{"compound": "monoclinic Ag2HgOSeSiTe2", "space_group": "Cm", "method": "BEEF-vdW", "remark": "doubtful: it includes the strain energy of another functional's geometry", "ΔH_mix relative to Ag2HgSiOTe3 (Cm) and Ag2HgSiOSe3 (Cm) [meV atom⁻¹]": -1.278}